Computed values

Crystal, Case, Functional, Remark, Result
gaseous SiH3(OtBu), name: (tert-butoxy)silane, ωB97X-D3(BJ), -, Si Hirshfeld charge 0.36 e; stockholder (Hirshfeld) charge on each H atom attached solely to the central Si -0.09 e; Hirshfeld charge q(OtBu) -0.11 e
gaseous SiHMe2Cl⁻, "doublet, anion of: chlorodimethylsilane", ωB97X-D3(BJ), the ion is at best metastable, Si Hirshfeld charge 0.10 e; charge from Hirshfeld population analysis on the lone H bound to the central Si -0.15 e; Hirshfeld fragment charge per coordinated methyl group -0.21 e; Cl Hirshfeld charge -0.55 e; Hirshfeld spin population ρ_spin(Si) 0.64; Hirshfeld ρs of the terminal H at the central Si 0.10
gaseous SiMe3(tBu)⁺, "doublet, cation of: (tert-butyl)trimethylsilane", ωB97X-D3(BJ), -, Si Hirshfeld charge 0.49 e; Hirshfeld fragment charge per coordinated methyl group 0.02 e; Hirshfeld (stockholder) charge of the tertiary butyl group 0.46 e; Hirshfeld spin population ρ_spin(Si) 0.19; Hirshfeld spin population of each methyl group bound to the central atom 0.03; Hirshfeld spin population on the tert-butyl ligand 0.71
gaseous SiCl3(OCH2CF3)⁺, "doublet, cation of: trichloro(2,2,2-trifluoroethoxy)silane", ωB97X-D3(BJ), -, "Si Hirshfeld charge 0.44 e; algebraically smallest Hirshfeld charge of an individual chlorine atom -0.01 e; most positive chlorine Hirshfeld atomic charge 0.00 e; Hirshfeld charge on the 2,2,2-trifluoroethoxo ligand 0.56 e; Hirshfeld spin population ρ_spin(Si) 0.01; lowest Hirshfeld spin population on a single Cl atom 0.00"
gaseous SiF3(dmae)⁺, "doublet, rearranged, cation of: (2-dimethylaminoethoxy)trifluorosilane", ωB97X-D3(BJ), -, Si Hirshfeld charge 0.66 e; algebraically smallest Hirshfeld charge of an individual fluorine atom -0.18 e; most positive fluorine Hirshfeld atomic charge -0.16 e; Hirshfeld spin population ρ_spin(Si) 0.00; Hirshfeld spin population ρ_spin of each F 0.00
gaseous Si(CF3)F2, name: difluoro(trifluoromethyl)silicon, ωB97X-D3(BJ), -, Si Hirshfeld charge 0.47 e; net charge on the trifluoromethyl ligand from Hirshfeld population analysis -0.11 e; stockholder (Hirshfeld) charge on each F atom attached solely to the central Si -0.18 e; Hirshfeld spin population ρ_spin(Si) 0.73; Hirshfeld-integrated spin density ρs on the trifluoromethyl group 0.14; Hirshfeld atomic spin population of each lone fluorine atom on the central silicon 0.06
gaseous SiH2(NCO)⁺, "singlet, cation of: dihydrido(isocyanato)silicon", ωB97X-D3(BJ), -, Si Hirshfeld charge 0.86 e; partial charge per H atom (Hirshfeld) 0.03 e; Hirshfeld charge on the isocyanato ligand 0.09 e
gaseous SiCl3(OAc), name: (acetato)trichlorosilane, ωB97X-D3(BJ), -, Si Hirshfeld charge 0.41 e; partial charge per Cl atom (Hirshfeld) -0.08 e; Hirshfeld charge on the acetato ligand -0.16 e
gaseous SiF4(NMe3)⁻, "doublet, in loosely held pieces, anion of: tetrafluoro(trimethylamine)silicon", ωB97X-D3(BJ), the ion is at best metastable, Si Hirshfeld charge 0.23 e; algebraically smallest Hirshfeld charge of an individual fluorine atom -0.30 e; most positive fluorine Hirshfeld atomic charge -0.27 e; Hirshfeld spin population ρ_spin(Si) 0.64; lowest Hirshfeld spin population on a single F atom 0.01; maximum Hirshfeld Nα − Nβ on one F atom 0.10
gaseous SiH2(NCO), name: dihydrido(isocyanato)silicon, ωB97X-D3(BJ), -, Si Hirshfeld charge 0.33 e; partial charge per H atom (Hirshfeld) -0.06 e; Hirshfeld charge on the isocyanato ligand -0.21 e; Hirshfeld spin population ρ_spin(Si) 0.77; Hirshfeld spin population ρ_spin of each H 0.06; Hirshfeld spin population on the isocyanato ligand 0.12
gaseous SiCl2(NCMe)⁻, "doublet, in loosely held pieces, anion of: (acetonitrile)dichlorosilicon", ωB97X-D3(BJ), -, Si Hirshfeld charge -0.23 e; partial charge per Cl atom (Hirshfeld) -0.32 e; Hirshfeld spin population ρ_spin(Si) 0.79; Hirshfeld spin population ρ_spin of each Cl 0.08
gaseous SiH2I⁻, "singlet, anion of: iodosilyl radical", ωB97X-D3(BJ), -, Si Hirshfeld charge -0.28 e; partial charge per H atom (Hirshfeld) -0.15 e; I Hirshfeld charge -0.42 e
gaseous SiH3F, name: fluorosilane, ωB97X-D3(BJ), -, Si Hirshfeld charge 0.42 e; partial charge per H atom (Hirshfeld) -0.07 e; F Hirshfeld charge -0.21 e
gaseous Si(OEt)2, name: diethoxosilicon, ωB97X-D3(BJ), -, Si Hirshfeld charge 0.27 e; Hirshfeld charge on each ethoxo ligand -0.13 e
gaseous SiCp, name: (cyclopentadienyl)silicon, ωB97X-D3(BJ), -, Si Hirshfeld charge 0.08 e; cyclopentadienyl Hirshfeld charge q(Cp) -0.08 e; Hirshfeld spin population ρ_spin(Si) 0.69; total Hirshfeld spin population of the C5H5 fragment 0.32
gaseous SiH2(OH), name: dihydrido(hydroxo)silicon, ωB97X-D3(BJ), -, Si Hirshfeld charge 0.28 e; stockholder (Hirshfeld) charge on each H atom attached solely to the central Si -0.07 e; total Hirshfeld charge on the hydroxido ligand -0.13 e; Hirshfeld spin population ρ_spin(Si) 0.77; Hirshfeld atomic spin population of each lone hydrogen atom on the central silicon 0.06; Hirshfeld spin population on the hydroxo ligand 0.10
gaseous SiEtF2⁺, "singlet, cation of: ethyldifluorosilicon", ωB97X-D3(BJ), -, Si Hirshfeld charge 0.92 e; ethyl ligand charge (Hirshfeld) 0.26 e; partial charge per F atom (Hirshfeld) -0.09 e
gaseous SiH2I⁺, "singlet, cation of: iodosilyl radical", ωB97X-D3(BJ), -, Si Hirshfeld charge 0.65 e; partial charge per H atom (Hirshfeld) 0.02 e; I Hirshfeld charge 0.31 e
gaseous Si(nBu)Cl2⁻, "singlet, anion of: butyldichlorosilicon", ωB97X-D3(BJ), -, Si Hirshfeld charge -0.07 e; Hirshfeld charge on the butyl ligand -0.29 e; partial charge per Cl atom (Hirshfeld) -0.32 e
gaseous Si(NEtMe)(OMe)3, name: (ethylmethylamino)trimethoxysilane, ωB97X-D3(BJ), -, Si Hirshfeld charge 0.52 e; net Hirshfeld charge on the ethylmethylamide ligand -0.09 e; Hirshfeld q(OMe) per ligand -0.15 e
gaseous Si(OMe)3(O2CH), name: (formato)trimethoxysilane, ωB97X-D3(BJ), -, Si Hirshfeld charge 0.57 e; Hirshfeld q(OMe) per ligand -0.13 e; Hirshfeld charge on the formato ligand -0.20 e
gaseous SiHCl2⁺, "singlet, cation of: dichlorosilyl radical", ωB97X-D3(BJ), -, Si Hirshfeld charge 0.70 e; H Hirshfeld charge 0.04 e; partial charge per Cl atom (Hirshfeld) 0.13 e
gaseous SiH2(NiPr2)⁺, "singlet, cation of: (diisopropylamido)dihydridosilicon", ωB97X-D3(BJ), -, Si Hirshfeld charge 0.65 e; stockholder (Hirshfeld) charge on each H atom attached solely to the central Si 0.00 e; Hirshfeld charge on the diisopropylamido ligand 0.35 e
gaseous SiCpF3, name: (cyclopentadienyl)trifluorosilane, ωB97X-D3(BJ), -, Si Hirshfeld charge 0.58 e; cyclopentadienyl Hirshfeld charge q(Cp) -0.01 e; partial charge per F atom (Hirshfeld) -0.18 e